Computed values

Task: estimate the r2SCAN+rVV10 result for the strontium tin nitride Sr<sub>2</sub>SnN in Cmcm.
Answer: mean Bader charge (Sr) 1.35 e, mean Bader charge (Sn) -0.76 e and mean Bader charge (N) -1.94 e

Task: estimate the r2SCAN result for the silver bismuth sulfide Ag<sub>5</sub>BiS<sub>5</sub> in C2/m.
Answer: reflectance (450 nm) 30 %, reflectance (550 nm) 30 %, reflectance (633 nm) 24 % and reflectance (650 nm) 24 %

Q: What does r2SCAN give for intermetallic Sm<sub>2</sub>PdGa<sub>12</sub> in P4/nbm?
A: The nearest neighbours (Ga–Ga) is 2.43 Å, the nearest neighbours (Pd–Ga) is 2.54 Å and the nearest neighbours (Sm–Ga) is 3.16 Å.

Q: What does r2SCAN+rVV10 give for C<sub>22</sub>H<sub>22</sub>Cl<sub>2</sub>CuN<sub>2</sub>O<sub>8</sub>S<sub>2</sub> in P-1?
A: The distance to the next valence band of its spin is 0.61 eV and the distance to the valence top of the other spin is 0.24 eV.